Task: estimate the r²SCAN+rVV10 shifted to the HSE06 gap result for C12H12BrIO2 [P-1].
Answer: static refractive index n(0) 1.75, electronic dielectric constant 3.07, RI at 589 nm 1.79, long-wavelength refractive-index anisotropy 0.321, birefringence at 589 nm 0.367 and V-number 25